Computed values

We ran ωB97X-D3(BJ) on the transition state of the gas-phase reaction Ru(dmpd)2 + Si(OH)(NH2)3 → Ru(OSi(NH2)3)(dmpd) + Hdmpd (singlet path; second reactant: a molecular model of a silanol on nitride; surface modeled: silicon nitride; Hdmpd: 2,4-dimethyl-1,3-pentadiene, dmpd: 2,4-dimethylpentadienyl) and found that its Ru-C distance (breaking bond) is 2.15 Å, its Ru-C Mayer bond order (breaking bond) is 1.83, its H-O distance (breaking bond) is 1.24 Å, its H-O Mayer bond order (breaking bond) is 0.37, its Ru-O distance (forming bond) is 2.09 Å and its Ru-O Mayer bond order (forming bond) is 0.32.

When the transition state of the gas-phase reaction Ru(C2H5)Cp(CO)2 + Si(OH)(OSiH3)3 → Ru(OSi(OSiH3)3)Cp(CO)2 + C2H6 (singlet path, step 1 of 2; second reactant: a molecular model of a lone silanol; surface modeled: silica) is calculated with ωB97X-D3(BJ), the Ru-C distance (bond that the reaction breaks) is 2.36 Å, the Ru-C Mayer bond order (bond that the reaction breaks) is 0.52, the H-O distance (bond that the reaction breaks) is 1.48 Å, the H-O Mayer bond order (bond that the reaction breaks) is 0.19, the Ru-O distance (bond that the reaction forms) is 3.04 Å and the Ru-O Mayer bond order (bond that the reaction forms) is 0.03.

When gas-phase ligand exchange between RuCl₂(CO)₃ and Zn(C₂H₅)₂ to form Ru(C₂H₅)Cl(CO)₃ and Zn(C₂H₅)Cl is calculated with ωB97X-D3(BJ), the Ru-C distance (new bond in the first product) is 2.09 Å, the Ru-C Mayer bond order (new bond in the first product) is 0.81, the Hirshfeld charge on the Ru in the first product is 0.32 e, the Zn-Cl distance (new bond in the second product) is 2.11 Å, the Zn-Cl Mayer bond order (new bond in the second product) is 1.02 and the Hirshfeld charge on the Zn in the second product is 0.50 e.

We ran ωB97X-V on the transition state of the gas-phase protolysis Ru(CH3)Cp(CO)2 + HCl → Ru(CH3)Cl(CO)2 + CpH (singlet PES) and found that its Ru-C distance (breaking bond) is 2.34 Å, its Ru-C Mayer bond order (breaking bond) is 1.07, its H-Cl distance (breaking bond) is 1.33 Å, its H-Cl Mayer bond order (breaking bond) is 0.82, its Ru-Cl distance (forming bond) is 2.77 Å and its Ru-Cl Mayer bond order (forming bond) is 0.27.